Simulation summary

At the DFT-r2SCAN level, ordered In₀.₈Al₀.₂As₀.₈Sb₀.₂ in R3m shows a cell volume per atom of 28.7 A^3/atom.
According to vdW-DF2, ordered SnHgS₀.₅TeSe₀.₅ in Pm (remark: doubtful: it relaxed to a cell whose proportions differ from the given one's by over 8%) has a cell volume per atom of 33.2 A^3/atom.
At the optB88-vdW level, ordered MgTe₀.₇₅Se₀.₂₅ in Pmm2 shows a cell volume per atom of 32.3 A^3/atom.
At the DFT (LDA) level, Na₂YAgBr₆ (sodium yttrium silver bromide) in R3 shows a cell volume per atom of 28.3 A^3/atom.